crystal	space group	system	functional	remark	result	measured
Ru3Pt	Pmm2	Zn substituting for Pt, 12.5% Zn	PBEsol	-	density of states within about 0.4 eV of the Fermi energy 1.031 states/eV per atom	-
intermetallic RuCu₂Al₆	P3̄m1	Pd-for-Cu substitution, substituted fraction x = 1/8	PET-OMat-S (machine-learned potential)	-	energy of substitution -1.3 eV	-
intermetallic La₂Cu₂Cd	Cmmm	-	PBE	-	atomic volume 25 Å3/atom	-
intermetallic NiAgCu₂	P3̄m1	-	EAM (force field)	-	G_VRH 29.90 GPa; isotropic Young's modulus in the Voigt–Reuss–Hill (VRH) scheme 82.60 GPa; second-order elastic constant C11 147.6 GPa; second-order elastic constant C12 101.0 GPa; second-order elastic constant C13 83.43 GPa; second-order elastic constant C33 220.3 GPa	-
manganese indium carbide Mn₃InC	Pm3̄m	-	r2SCAN	doubtful	longitudinal sound velocity v_l (polycrystalline) 5.832 km/s; shear sound speed (polycrystalline) 3.424 km/s; Debye temperature (elastic) 474.3 K	-
intermetallic WMo₆	C2/m	(110)-oriented surface, 8.7 Å thick film	PBE	-	density of states within about 0.2 eV of the Fermi energy 0.943 states/eV per atom	-
ordered TiSi₀.₅Ge₀.₅	P2/m	(110)-oriented surface, 4.5 Å thick film	PBE	-	mean NN distance 2.656 Å; slab thickness between the outermost nuclei 2.873 Å; shortest nearest-neighbor distance 2.642 Å	-
zinc-blende aluminum arsenide	-	-	GW (G0W0 from PBE)	-	calculated band gap 1.9 eV	band gap = 2.2 eV (zinc blende, 300 K)
beta-gallium nitride	-	-	PBE	-	calculated largest spacing between adjacent energy levels near the Fermi level 1.741 eV; calculated energy gap between occupied and unoccupied states 1.741 eV	band gap = 3.3 eV (zincblende, 0 K)
boron nitride	-	film with its surfaces parallel to the (110) planes, about 8 Å thick, with gallium in place of the outermost boron	PBEsol	-	density of states within about 0.2 eV of the Fermi energy 0.198 states/eV per atom	-
cadmium zinc indium oxide CdZnIn₄O₈	F4̄3m	-	HSE06@PBE	-	calculated largest spacing between adjacent energy levels near the Fermi level 2.626 eV; calculated energy gap between occupied and unoccupied states 2.626 eV	-
vanadium disulfide	R3̄m	2D form, 2-layer slab	PBE+D3(BJ)	-	density of states within about 0.2 eV of the Fermi energy 0.729 states/eV per atom	-